Calculated properties

formula & case & functional & remark & O 1s binding energy shift in the initial-state approximation, relative to the O mean in the pristine film [eV] & O 1s binding energy shift in the initial-state approximation, relative to the same atom without the defect [eV] \\
\hline
low-density a-InGaZnO$_{4}$ model with ρ = 5.24 g·cm⁻³ & O atom (bonded to 1 Ga and 3 Zn; 3.57 Å from the defect) at an O vacancy (charge +2; the missing O was bonded to 2 In and 2 Zn; nearest metals Zn at 2.3 Å, In at 2.5 Å, Zn at 3.1 Å, Ga at 3.3 Å and In at 3.3 Å) & r2SCAN & not checked against measurements; a learned potential made the glass; without the cell's charged background, about 0.2 eV higher per unit of positive charge; with the core hole its sign may differ & -0.10 & -0.11 \\